DFT results

We ran HSE06 on an O vacancy near the interface of amorphous Y2O3 on amorphous SiO2 (4.3 Å into the amorphous SiO2 from interface 1, at a site bonded to 2 Si) (remark: one site in one model; a metastable level; this method missed its lab check; includes rebonding) and found that its vertical level above valence band of amorphous Y2O3 (charge +1 to 0) is 4.87 eV, its relaxation energy after the vertical transition (charge +1 to 0) is 4.37 eV and its mass-weighted displacement ΔQ between the charge states (+1/0) is 11.4 amu^½ Å.